Task: estimate the r²SCAN shifted to the HSE06 gap result for cubic KTO.
Answer: onset of direct absorption at 10 per μm 4.46 eV, direct absorption at 589 nm 0.00 per μm and efficiency of an ideal solar cell 0.5 μm thick by direct absorption 0.0 %